## reaction [Cu(H3SiO4)(H2O)5]⁺ ⇌ [Cu(H3SiO4)(OH)(H2O)3] + H2O + H⁺ in aqueous solution, ligand, in any protonation state: silicate
LC-ωPBE-D3(BJ)/SMD//B3LYP-D4 with no outer waters and a literature proton hydration energy results
remark: the same calculation in ωB97M-V/SMD missed its lab check; the method's mean absolute error on like measurements is 4.1 log units
pKa at 25 °C: 6.5

## proton dissociation step [Ga(C5H7O2)(H2O)4]^2+ <=> [Ga(C5H7O2)(OH)(H2O)3]^+ + H^+ in water, ligand, in any protonation state: acetylacetonate
ωB97M-V/SMD//B3LYP-D4 with no outer waters and a literature proton hydration energy results
remark: this method missed its lab check; the method's mean absolute error on like measurements is 4.1 log units
pKa at 25 °C: -1.7
standard Gibbs energy of reaction at 25 °C: -9.9 kJ/mol

## proton dissociation step [WO(OH)(H2O)4]^2+ <=> [WO(OH)2(H2O)3]^+ + H^+ in water
ωB97M-V/C-PCM//B3LYP-D4 with no outer waters and a literature proton hydration energy results
remark: the same calculation in ωB97M-V/SMD missed its lab check
pKa at 25 °C: -14.6

## ionization of the monoanion [WO(O2)2(OH)(H2O)]⁻ to the dianion [WO(O2)2(OH)2]²⁻ and H⁺ in aqueous media, ligand, in any protonation state: peroxide
ωB97M-V/SMD//B3LYP-D4 with 12 explicit outer waters plus a DLPNO-CCSD(T) correction found without them results
remark: the same calculation in ωB97M-V/SMD missed its lab check; the method's mean absolute error on like measurements is 1.9 log units
pKa at 25 °C: 12.4

## reaction [GaCl2(H2O)4]⁺ ⇌ [GaCl2(OH)(H2O)2] + H2O + H⁺ in aqueous solution
ωB97M-V/SMD//B3LYP-D4 with 12 explicit outer waters plus a DLPNO-CCSD(T) correction found without them results
remark: the same calculation in ωB97M-V/SMD missed its lab check; the method's mean absolute error on like measurements is 1.9 log units
pKa at 25 °C: 0.3

## deprotonation of N2H5⁺ to N2H4 and H⁺ in aqueous solution, ligand, in any protonation state: hydrazine
ωB97M-V/SMD//B3LYP-D4 with 12 explicit outer waters results
remark: the method's mean absolute error on like measurements is 1.1 log units
pKa at 25 °C: 6.8
standard Gibbs energy of reaction at 25 °C: 38.7 kJ/mol

## reaction [Cu(CH2N5)(H2O)5]⁺ ⇌ [Cu(CH2N5)(OH)(H2O)3] + H2O + H⁺ in aqueous solution, ligand, in any protonation state: 5-aminotetrazolate
PBE0-D3(BJ)/SMD//B3LYP-D4 with 12 explicit outer waters results
remark: the same calculation in ωB97M-V/SMD missed its lab check; the method's mean absolute error on like measurements is 2.2 log units; a structure keeps a stray imaginary mode
pKa at 25 °C: 5.2

## [TiCl(OH)3(H2O)2] = [TiCl(OH)4(H2O)]⁻ + H⁺ in aqueous solution
ωB97M-V/SMD//B3LYP-D4 with 12 explicit outer waters results
remark: this method missed its lab check; the method's mean absolute error on like measurements is 1.6 log units
pKa at 25 °C: 5.1
standard Gibbs energy of reaction at 25 °C: 28.9 kJ/mol